1. AlZnRh2 (P4/mmm): MACE-MPA-0 (machine-learned potential) ΔH_f -0.79 eV per atom
2. Al3GaBAs5 (R3m): AM05 (remark: doubtful: it includes the strain energy of another functional's geometry) ΔH_f -0.18 eV per atom
3. In2Si2Te3S3 (Cm): r2SCAN+D3(BJ) ΔH_f -0.53 eV per atom
4. W2Mo2Te3S3Se2 (Pm): rVV10 (remark: doubtful: it relaxed to a cell whose proportions differ from the given one's by over 8%) ΔH_f -0.50 eV per atom
5. In4GeP2S (I-42m): SCAN (remark: doubtful: it includes the strain energy of another functional's geometry) ΔH_f -0.34 eV per atom
6. PdFeZr4 (P4/mmm): r²SCAN ΔH_f -0.24 eV per atom
7. V4SiTe8 (F-43m): optPBE-vdW ΔH_f -0.26 eV per atom
8. Ti2GeN (P63/mmc): PET-OMat-S (machine-learned potential) ΔH_f -1.23 eV per atom